We ran a mean-field microkinetic model on RPBE//rev-vdW-DF2 (worse than guessing on published processes) on thermal ALD of Ni on Ni(111) from NiCp(NO), then H2 (doses: 10 Pa for 2 s then 100 Pa for 10 s, with 5 s purges) (remark: this model missed its lab check; the model has no sink for the precursor's carbon, so any that stays limits growth) and found that its lower limit of the ALD temperature window (scanned from 50 to 400 °C) is 225 °C.